With LDA, we obtain for Cu₂HgO₄ (space group I4₁/amd, #141) a volume of 12 Å³ per atom.
Calculations on Sr₂RuSnO₆ (space group I4/m, #87) (uniaxially strained by +1.5% along [110], zero transverse strain) with MACE-MPA-0 (machine-learned potential) (remark: not the ground state) yield an energy relative to the unstrained cell of 1.983 meV/atom and a uniaxial stress, positive in tension of 3.129 GPa.
With r²SCAN, we obtain for PbCaZr2O6 (space group I-42m) a hole mass (harmonic mean over directions) of 1.317 m_e.
Calculations on FePt2Ni5 (space group P4/mmm) with EAM (force field) yield a volume of 12 Å³ per atom.